Task: estimate the PBEsol+D3(BJ) result for Sr4SnSiO8 (F222, No. 22) (remark: doubtful: it includes the strain energy of another functional's geometry).
Answer: alloy formation enthalpy from the Fddd parent compounds Sr2SiO4 and Sr2SnO4 21.83 meV atom⁻¹